Calculated properties

ωB97M-V/SMD//B3LYP-D4 with no outer waters predicts that the water-solvated [VOF3(HF)(H2O)] complex (geometry: distorted octahedral, multiplicity: 1) has an intrinsic atomic orbital charge on V of 1.62 e, a mean intrinsic atomic orbital charge per F ligand of -0.49 e, an intrinsic atomic orbital charge on the HF ligand of 0.03 e, an intrinsic atomic orbital charge on the water ligand of 0.20 e, an intrinsic atomic orbital charge on the oxo ligand of -0.37 e and an intrinsic atomic orbital charge on the most positive H of 0.513 e. ωB97M-V/SMD//B3LYP-D4 with no outer waters predicts that aqueous [VO(H2O2)(O2)2]⁻ (roughly pentagonal pyramidal, singlet, ligand bound by 4 O and 1 OH, protonated at O and coordinated O; ligand, in any protonation state: peroxide) has an intrinsic atomic orbital charge on V of 1.36 e, an intrinsic atomic orbital charge on the H2O2 ligand of 0.14 e, a mean intrinsic atomic orbital charge per O2 ligand of -0.93 e, an intrinsic atomic orbital charge on the oxo ligand of -0.63 e and an intrinsic atomic orbital charge on the most positive H of 0.451 e.